Calculated properties

Formula, Space group, Case, Theory, Remark, Result
CdGeP2, R3m, on the lattice of PbGeP2, r2SCAN+rVV10, -, "near-Fermi-level density of states (DOS, window half-width ≈ 0.2 eV) 0.335 states/eV per atom; Fermi-surface average of vF 3.479 10⁵ m/s"
AgCu6In5, P3m1, at 2 GPa, r2SCAN meta-GGA, -, cell volume per atom 17 A^3/atom
Pt₃Sb, I4/mmm, under +2.25% shear between [100] and [001], DFT (PBE), "doubtful: the cells may differ in a second way, such as a distortion that only some of them made, so their differences needn't come from the stated change", "near-Fermi-level density of states (DOS, window half-width ≈ 0.2 eV) 0.184 states/eV per atom; strain energy per atom 0.722 meV/atom; shear component of the stress tensor 0.786 GPa"
Ta7WC6Si2, Cm, -, MACE-MPA-0 (machine-learned potential), without LO-TO splitting, highest phonon wavenumber at q = 0 (without LO–TO splitting) 615 cm⁻¹
PbGe, F4̄3m, -, PET-OMat-S (machine-learned potential), -, bulk modulus B 32 GPa
Sn₄Si₄Te₉S₃, P1, -, rVV10, -, harmonic mean of the directional hole effective masses 0.687 mₑ
TiPtSi, Pnma, +1% biaxial strain in the (010) plane, RPBE, -, computed band gap 0.0 eV
bütschliite K₂CaC₂O₆, -, "ε_[11̄00] = +1.5%, uniaxial", GLLB-SC, -, me* 1.65 mₑ